Simulation summary

clean Cu(111) compared with amorphous HfO2 with an OH density of 6.7 nm⁻², initial uptake of HfCl4 after the inhibitor butylphosphonic acid (100 Pa; a full layer wherever it stays), precursor pressure of 10 Pa by transition-state theory on optB88-vdW//r2SCAN+rVV10 (no better than guessing on published processes) (remark: r2SCAN+rVV10 missed its lab check on sticking probabilities; first steps on ideal surfaces, not a film's selectivity; one patch of a glass that a learned potential made; the limits are for a further step that takes 1 s or no time; this approach missed its lab check on selectivity; uptake on Cu(111) is rough; uptake on HfO2 may be too high) => lower limit of log10 of the uptake-rate ratio Cu(111)/HfO2 at 150 °C -17.3, lower limit of log10 of the uptake-rate ratio Cu(111)/HfO2 at 250 °C -17.2, lower limit of log10 of the uptake-rate ratio Cu(111)/HfO2 at 350 °C -17.2, upper end of the range of log10(rate on Cu(111) / rate on HfO2) for uptake at 150 °C -11.5, upper end of the range of log10(rate on Cu(111) / rate on HfO2) for uptake at 250 °C -10.0, upper end of the range of log10(rate on Cu(111) / rate on HfO2) for uptake at 350 °C -9.0